{"compound": "trigonal Ti₂SnPtS₈", "space_group": "P3m1", "system": "neutral point defect v_{Ti} (site 1 of 2), 36-atom cell", "method": "DFT-LDA", "remark": "doubtful: the moment doesn't fit the electron count, so bands are partly filled on this k-mesh", "net spin magnetisation per cell [μ_B]": 0.623, "maximum atom-resolved spin moment [μ_B]": 0.064}
{"compound": "triclinic Cs₂SbSnH", "space_group": "P1̄", "system": "point defect Ti_{Sb}, 1 in 6", "method": "DFT (r2SCAN)", "net spin magnetisation per cell [μ_B]": 1, "maximum atom-resolved spin moment [μ_B]": 1.106}